We ran LDA on 1T-SnSSe (remark: doubtful) and found that its m$_{h}$* (harmonic average over directions) is 0.615 m_e.